Q: What does PET-OMAD-S (machine-learned potential) give for a neutral vacant zirconium site (Va_Zr) in Cu2HfSn4Zr [P4mm] (32-atom supercell, referenced to the pure elements)?
A: The formation energy E_f is 2.44 eV.

Q: What does PBEsol give for the neutral yttrium self-interstitial (Y_i) in CuPY [P63/mmc] (24-atom supercell, referenced to the pure elements)?
A: The formation energy E_f is 4.50 eV.

Q: What does r2SCAN+D3(BJ)-ATM give for a neutral Mo vacancy in TaW2Mo [P4mm] (32-atom cell, from the pure elements)?
A: The formation energy E_f is 4.19 eV.

Task: estimate the PET-OMat-S (machine-learned potential) result for neutral antisite magnesium on the gold sublattice (Mg_Au) in AuBaMgZn [R3m] (32-atom supercell, referenced to the pure elements).
Answer: formation energy E_f 1.71 eV

Task: estimate the PET-OMat-S (machine-learned potential) result for neutral antisite gallium on the phosphorus sublattice (Ga_P) (site 3 of 3) in Al2Ga2NP3 [P1] (32-atom supercell, referenced to the pure elements).
Answer: formation energy E_f 2.73 eV

Task: estimate the HSE06 result for a neutral vacant lutetium site (Va_Lu) (next to 6 Se) in ordered LuSe0.75S0.25 [Pm-3m] (32-atom supercell, referenced to the pure elements) (remark: doubtful: it includes the strain energy of another functional's geometry).
Answer: formation energy E_f -0.82 eV

Task: estimate the PBEsol result for neutral hydrogen at an interstitial site (H_i) in Ta2Zr [Fd-3m] (Ta-rich limit, 24-atom supercell).
Answer: formation energy E_f -1.05 eV

Task: estimate the LDA result for a neutral vacant indium site (Va_In) (next to 12 Sr) in In3O2Sr7 [P2/m] (24-atom supercell, referenced to the pure elements).
Answer: formation energy E_f 3.02 eV

Task: estimate the HSE06 result for a neutral Ti-on-Nb antisite (next to 4 Cu, 8 Nb and 2 Ti) in TiNb2Cu [P4mm] (32-atom cell, from the pure elements) (remark: doubtful: it includes the strain energy of another functional's geometry).
Answer: formation energy E_f -0.12 eV

Q: What does SCAN+rVV10 give for a neutral vacant mercury site (Va_Hg) (next to 1 Se and 3 Te) in Hg2Se2Te5Zn5 [P1] (28-atom supercell, referenced to the pure elements) (remark: doubtful: it includes the strain energy of another functional's geometry)?
A: The formation energy E_f is 1.59 eV.

Task: estimate the PBEsol result for a neutral Zr vacancy (site 1 of 3) in Zr3NbAl12 [P4mm] (64-atom cell, from the pure elements).
Answer: formation energy E_f 2.71 eV

Q: What does r2SCAN+SOC give for the neutral barium self-interstitial (Ba_i) in As2Au2BaCa [P-3m1] (24-atom supercell, referenced to the pure elements) (remark: doubtful: a label or description may not fit the structure that was computed)?
A: The formation energy E_f is 2.53 eV.

Q: What does PBEsol give for a neutral vacant copper site (Va_Cu) in AlCu2Te4Zn [I-42m] (32-atom supercell, referenced to the pure elements)?
A: The formation energy E_f is 0.81 eV.

Task: estimate the HSE06 result for the neutral scandium self-interstitial (Sc_i) in Ga3Ge2RuSc3 [P31m] (54-atom supercell, referenced to the pure elements) (remark: doubtful: it includes the strain energy of another functional's geometry).
Answer: formation energy E_f 3.14 eV

Task: estimate the vdW-DF3-opt2 result for neutral hydrogen at an interstitial site (H_i) in Ga6PtSr [P4/mmm] (32-atom supercell, referenced to the pure elements) (remark: doubtful: it includes the strain energy of another functional's geometry).
Answer: formation energy E_f 0.50 eV

Task: estimate the vdW-DF3-opt2 result for a neutral vacant gallium site (Va_Ga) in Ga3La [P63/mmc] (Ga-rich limit, 24-atom supercell) (remark: doubtful: it includes the strain energy of another functional's geometry).
Answer: formation energy E_f 1.41 eV

Q: What does HSE06 give for a neutral vacant chlorine site (Va_Cl) (4-fold site) in Cl5CoTl3 [I4/mcm] (36-atom supercell, referenced to the pure elements) (remark: doubtful: it includes the strain energy of another functional's geometry)?
A: The formation energy E_f is 3.17 eV.

Q: What does MACE-MPA-0 (machine-learned potential) give for a neutral vacant rhodium site (Va_Rh) (site 3 of 3) in Rh5Sn [Cmmm] (Rh-rich limit, 36-atom supercell)?
A: The formation energy E_f is 1.46 eV.

Q: What does HSE06 give for a neutral Cu vacancy in Sc4Pt2AgCu [R-3m] (32-atom cell, from the pure elements) (remark: doubtful: it includes the strain energy of another functional's geometry)?
A: The formation energy E_f is 0.59 eV.

Q: What does HSE06 give for a neutral Ca-on-La antisite in CaLa6Te8 [I4/mmm] (30-atom cell, from the pure elements) (remark: doubtful: it includes the strain energy of another functional's geometry)?
A: The formation energy E_f is 0.13 eV.

Task: estimate the HSE06 result for a neutral Ge vacancy in LaAl3Ge2 [P63/mmc] (48-atom cell, from the pure elements) (remark: doubtful: it includes the strain energy of another functional's geometry).
Answer: formation energy E_f 1.01 eV

Q: What does PBEsol give for neutral antisite aluminum on the titanium sublattice (Al_Ti) (6-fold site) in Al2C3Hf2Ti3 [R-3m] (40-atom supercell, referenced to the pure elements)?
A: The formation energy E_f is 3.01 eV.

Q: What does WC give for neutral antisite tin on the platinum sublattice (Sn_Pt) (11-fold site) in AlPt5Sn [P4/mmm] (28-atom supercell, referenced to the pure elements) (remark: doubtful: it includes the strain energy of another functional's geometry)?
A: The formation energy E_f is -0.04 eV.

Task: estimate the HSE06+D3(BJ) result for a neutral vacant gallium site (Va_Ga) (next to 1 In and 3 Se) in Ga2InSe2Te [P3m1] (48-atom supercell, referenced to the pure elements) (remark: doubtful: it includes the strain energy of another functional's geometry).
Answer: formation energy E_f 2.73 eV

Task: estimate the rMS-RPBEl result for neutral oxygen at an interstitial site (O_i) in AgGeSi2Sr2 [Fmmm] (24-atom supercell, referenced to the pure elements) (remark: doubtful: it includes the strain energy of another functional's geometry).
Answer: formation energy E_f -2.94 eV

Task: estimate the r²SCAN result for a neutral Pd-on-Se antisite (next to 3 Pd) in Pd2SnTe3Se3 [Cm] (27-atom cell, from the pure elements) (remark: doubtful: it includes the strain energy of another functional's geometry).
Answer: formation energy E_f -0.16 eV

Q: What does PET-OMat-S (machine-learned potential) give for a neutral vacant tungsten site (Va_W) in a sheet of MoSeTe3W (36-atom supercell, referenced to the pure elements)?
A: The formation energy E_f is 2.67 eV.

Task: estimate the PET-MAD-S 1.6 (machine-learned potential) result for neutral hydrogen at an interstitial site (H_i) in CaIn2O6Sn [R3] (30-atom supercell, referenced to the pure elements).
Answer: formation energy E_f 0.79 eV

Q: What does revTPSS give for a neutral V vacancy in VWCr2 [Fm-3m] (32-atom cell, from the pure elements) (remark: doubtful: it includes the strain energy of another functional's geometry)?
A: The formation energy E_f is 5.08 eV.

Task: estimate the HSE06 result for a neutral vacant carbon site (Va_C) (site 4 of 4) in Al2C4Ta3Zr3 [P3m1] (36-atom supercell, referenced to the pure elements) (remark: doubtful: it includes the strain energy of another functional's geometry).
Answer: formation energy E_f 2.54 eV

Task: estimate the PET-OMat-S (machine-learned potential) result for neutral antisite indium on the scandium sublattice (In_Sc) (site 1 of 2) in C2GeInSc4 [P-6m2] (32-atom supercell, referenced to the pure elements).
Answer: formation energy E_f 2.43 eV

Task: estimate the HSE06 result for a neutral vacant palladium site (Va_Pd) (site 1 of 5) in Pd12PtSn3 [P4/mmm] (32-atom supercell, referenced to the pure elements) (remark: doubtful: it includes the strain energy of another functional's geometry).
Answer: formation energy E_f 1.51 eV